Simulation summary

Formula, Symmetry, System, Theory, Result
CuSnBi, F-43m, at 3 GPa, CHGNet 0.3.0 (machine-learned potential), lowest optical phonon at the zone centre (negative if imaginary) 62.82 cm⁻¹
Au2CdHfSe2Te2, Fmm2, -, DFT-PBEsol, electron effective mass 0.73 m_e
Ga2 Te3, "Imm2, orthorhombic", -, PBE0, theoretical smallest direct gap 1.766 eV
Cu1 In1 Se1 Sn1 Te3, "P1, triclinic", -, DFT-PBEsol, lowest optical phonon at the zone centre (negative if imaginary) 49.89 cm⁻¹